At the ωB97M-V//ωB97X-D3(BJ) level, the gas-phase dissociative ionization e⁻ + TaCl4(OtBu) → TaCl3(OtBu)⁺ + Cl + 2 e⁻ (remark: not checked against measurements) shows a thermochemical threshold energy at 0 K of 10.12 eV.
At the PBE0-D3(BJ)//ωB97X-D3(BJ) level, the gas-phase dissociative ionization e⁻ + PtHMe3 → PtHMe2 + CH3⁺ + 2 e⁻ (remark: not checked against measurements) shows a thermochemical threshold energy at 0 K of 11.76 eV.
According to ωB97M-V//ωB97X-D3(BJ), the gas-phase ion-pair formation e⁻ + HfF4(thf) → HfF4⁻ + THF⁺ + e⁻ (thf: tetrahydrofuran) (remark: not checked against measurements) has a thermochemical threshold energy at 0 K of 9.91 eV.
At the B2GP-PLYP-D3(BJ)//ωB97X-D3(BJ) level, the gas-phase ion-pair formation e⁻ + MnCl(CO)4 → MnCl(CO)3⁻ + CO⁺ + e⁻ (remark: not checked against measurements; the double hybrid and the other functionals disagree; spin-contaminated) shows a thermochemical threshold energy at 0 K of 13.86 eV.